Computed values

a-SiO₂ with OH:Si = 1:6 (Si₃₆O₇₅H₆ cell), reaction Si-OH + HF → Si-F + H2O of one molecule with one Si-OH bond, single typical site, bond length 1.61 Å, target Si coordination: 4 O, leaving O coordination: 1 H and 1 Si, angle to the bond at O: 119° / r2SCAN+rVV10 (remark: the glass is a bond-switching model; a higher saddle may lie on the way) / theoretical supercell bandgap at the Γ point in the transition state 6.00 eV
H₂S/4H-SiC(112̄0) (bare), coverage 0.93 per nm², reacted: split into SH (on Si) and H (on C), 1 S-H bond opened / rev-vdW-DF2//r2SCAN+rVV10 (remark: the same calculation in r2SCAN+rVV10 missed its lab check; other products may be lower) / energy change on reactive adsorption of the gas-phase molecule (negative if exothermic) -2.94 eV
CH₃CH₂CH₂C/Ir(111) / r2SCAN+rVV10//rev-vdW-DF2 (remark: the same calculation in rev-vdW-DF2 missed its lab check) / ΔE_form (ref. CH₄(g) and H₂(g)) 1.95 eV
polar orthorhombic (Pca21) ZrO₂ with Pb on 3.12% of the cation sites and compensating vacancies on 1.56% of the O sites, cell relaxed to zero stress, single Zr₃₁PbO₆₃ SQS, all units switched together through Pbcm, oxygen penetrating the cation planes / PBEsol (remark: the same calculation in r2SCAN+rVV10 missed its lab check; real films switch at far lower fields) / intrinsic E_c from the steepest slope of the path (forward) 13.9 MV/cm / ideal coercive field from the steepest point of the switching energy profile, backward 13.9 MV/cm
amorphous gallium-zinc oxide (1:1 Ga:Zn), O atom (neighbours Ga at 1.79 Å (which has 3 O), Zn at 1.94 Å (5 O), Zn at 1.97 Å (4 O); 2.89 Å from the defect) at an O vacancy (charge +1; the missing O was bonded to 3 Ga; nearest metals Ga at 1.6 Å, Ga at 1.9 Å, Ga at 2.7 Å, Zn at 3.2 Å and Zn at 3.2 Å) / LAK on r2SCAN geometries (remark: not checked against measurements; a learned potential made the glass; this form is never the stable one in HSE06) / ¹⁷O isotropic hfcc -24.6 MHz / principal value of A(¹⁷O) with the smallest magnitude -8.0 MHz / ¹⁷O hyperfine principal value (intermediate in magnitude) -8.5 MHz / principal value of A(¹⁷O) with the largest magnitude -57.3 MHz
amorphous In-Ga-Zn oxide (In:Ga:Zn = 1:3:6), O atom (neighbours Zn at 1.94 Å (which has 4 O), Zn at 1.97 Å (5 O), Zn at 2.02 Å (4 O), In at 2.13 Å (4 O); 3.2 Å from the defect) at an O vacancy (charge +1; the missing O was bonded to 1 In, 1 Ga and 1 Zn; nearest metals In at 2.1 Å, Ga at 2.2 Å, Zn at 2.4 Å, Zn at 3.2 Å and Ga at 3.2 Å) / r2SCAN (remark: not checked against measurements; a learned potential made the glass; it may ionize in a larger cell; this form is never the stable one in HSE06) / ¹⁷O isotropic hfcc -48.7 MHz / principal value of A(¹⁷O) with the smallest magnitude -41.8 MHz / ¹⁷O hyperfine principal value (intermediate in magnitude) -42.0 MHz / principal value of A(¹⁷O) with the largest magnitude -62.4 MHz
bare Ru(0001), reaction HfCpCl3 → Hf(C5H5)Cl2* + Cl* (HfCpCl3 = trichloro(cyclopentadienyl)hafnium) at a full inhibitor layer of acetic acid (bound by AcOH → C2H3O2* + ½ H2; 7.6 per nm²), less one molecule per cell,, 1.57 nm² cell / optB88-vdW//r2SCAN+rVV10 (remark: not checked against measurements; from a constrained structure, not a true saddle; the inhibitors move aside, over an unknown barrier) / saddle-point energy relative to the isolated reactants 2.53 eV / activation energy E_a referenced to the adsorbed state 3.10 eV / E_TS(inhibited) − E_TS(uninhibited), each at its best site 4.82 eV
the gas-phase reaction Ir(allyl)(cod) → Ir(allyl) + cod, cod: 1,5-cyclooctadiene / r2SCAN-D4//PBE0-D3(BJ) (remark: not checked against measurements) / enthalpy of bond dissociation at 298 K 398.2 kJ mol⁻¹
N in place of one Si atom in the top plane of the Si-terminated tetragonal MoSi2(112) surface, N relaxes off the site / rev-vdW-DF2 (remark: this method missed its lab check on pure metals) / ΔE_sub (N from NH₃(g) − 3/2 H₂(g), Si to Si(s)) 1.74 eV / solute segregation energy (zero at the corresponding site 4.4 Å deep, negative where this site is more stable) -2.07 eV
reaction AlH2(MeCp)* → AlH2* + (MeCp)* on Al/Sc-terminated Al3Sc(111) / rev-vdW-DF2 (remark: this method puts whole depositions too far uphill) / ΔE_rxn (species adsorbed separately) -0.92 eV
aqueous conversion of [Ce(O2)(H2O)6]²⁺ (distorted dodecahedral, singlet, ligand bound by 2 O) to [Ce(O2)(H2O)7]²⁺ (tricapped trigonal prismatic, singlet, ligand bound by 2 O), balanced by liquid water; ligand, in any protonation state: peroxide / r2SCAN-D4/SMD//B3LYP-D4 with no outer waters (remark: not checked against measurements; a structure keeps a stray imaginary mode) / change in standard Gibbs free energy at 25 °C 1.6 kJ mol⁻¹
the gas-phase reaction Fe(acac)3 → Fe(acac)2 + acac, acac: acetylacetonato / r2SCAN-D4//PBE0-D3(BJ) (remark: not checked against measurements; a ground state's spin is unsure) / enthalpy of bond dissociation at 298 K 233.1 kJ mol⁻¹